Computed values

TiWC (I41md)
functional: DFT-r2SCAN
density of states within about 0.4 eV of the Fermi level: 0.390 states/eV per atom

AlGaV2O8 (C2/m)
functional: DFT-r2SCAN
volume: 11.1 Å³/atom

TiTe₄ (P4/mcc)
functional: DFT-r2SCAN
remark: without LO-TO splitting
top optical phonon: 241 cm-1

BaSrPdGa (R3m), at 2 GPa
functional: DFT-HSE06
volume: 33.8 Å³/atom